Calculated properties

| compound | system | theory | remark | result |
|---|---|---|---|---|
| initially bare Si(111), with adatoms and rest atoms (2×2), after adsorbing 2.6 Br per nm² | reaction 1/2 Br2(g) → Br(surface), 1.53 nm² cell | r2SCAN+rVV10 | this method missed its lab check on metals | average reaction energy from zero to this coverage -2.45 eV; mean reaction energy between 1.3 nm⁻² and this coverage -2.48 eV |
| Ge(100)-(2×1) whose dimer atoms each bear one H, after 0.8 O per nm² have adsorbed | reaction 1/2 O2(g) → O(surface), A = 1.28 nm² per surface cell | rev-vdW-DF2//r2SCAN+rVV10 | r2SCAN+rVV10 missed its lab check on metals | average reaction energy from zero to this coverage -2.44 eV |
| (10$\bar{1}$0)-oriented β-phase Si$_{3}$N$_{4}$, starting from a bare surface, with 9.1 adsorbed H per square nanometer | reaction 1/2 H2(g) → H(surface), A = 1.32 nm² per surface cell | r2SCAN+rVV10 | not checked against measurements; a rebuilt layer, which a real surface needn't reach | average reaction energy from zero to this coverage -1.56 eV; mean reaction energy between 6.0 nm⁻² and this coverage -1.41 eV |
| bare GaAs(110) following bromine adsorption, 3.0 × 10¹⁴ cm⁻² Br added | reaction Br(g) → Br(surface), A = 1.35 nm² per surface cell | r2SCAN+rVV10 | this method missed its lab check on metals; a rebuilt layer, which a real surface needn't reach | average reaction energy from zero to this coverage -2.91 eV |
| Br-for-H exchanged 4H-SiC(0001) (12.2 per nm²) starting from one H on every top Si | reaction H(surface) + HBr(g) → Br(surface) + H2(g), A = 0.98 nm² per surface cell | RPBE//r2SCAN+rVV10 | r2SCAN+rVV10 missed its lab check on metals; a rebuilt layer, which a real surface needn't reach; on the hexagonally stacked one of this polytype's two terraces | average reaction energy from zero to this coverage 0.68 eV; mean reaction energy between 9.2 nm⁻² and this coverage 2.17 eV |
| diamond(100)-(2×1), with one H on each dimer atom, after adsorbing 2.0 O per nm² | reaction H2O(g) → O(surface) + H2(g), 1.01 nm² cell | RPBE//r2SCAN+rVV10 | r2SCAN+rVV10 missed its lab check on metals; a rebuilt layer, which a real surface needn't reach | average reaction energy from zero to this coverage 1.12 eV |
| Rh(111) surface carrying 4.0 adsorbed oxygen atoms per nm², with no termination before adsorption | reaction 1/2 O2(g) → O(surface), A = 0.75 nm² per surface cell | RPBE//r2SCAN+rVV10 | r2SCAN+rVV10 missed its lab check; r2SCAN+rVV10's magnetism here may be an artefact | average reaction energy from zero to this coverage -1.71 eV; mean reaction energy between 1.3 nm⁻² and this coverage -1.69 eV |